Calculated properties

Task: estimate the DFT (r2SCAN) result for neutral V_{In} (4-fold site) in Co3In7 in Im-3m (40-atom cell).
Answer: mean radial shift ⟨Δr⟩ of the defect's first neighbours (negative if inward) 0.009 Å and greatest distance moved by any host atom 0.295 Å

Task: estimate the PBEsol+DMFT result for W_{Sn} in D019 Fe3Sn in P63/mmc (1 in 6).
Answer: maximum long-time d-shell magnetic moment in the paramagnetic phase 1.983 μ_B and largest instantaneous d-shell magnetic moment 2.416 μ_B

Q: What does mBEEF give for the (100) surface of CaRhSi in P4/nmm (4.1 Å film) (remark: doubtful: it includes the strain energy of another functional's geometry)?
A: The surface energy σ is 1.2 J/m².

Q: What does DFT (r2SCAN) give for Al substituting for Ga in MnRuCoGa in F-43m (1 in 8)?
A: The cell length a is 5.840 Å, the average distance from the impurity site to the 8 nearest atoms is 2.516 Å and the relative change in volume per atom is -0.079 %.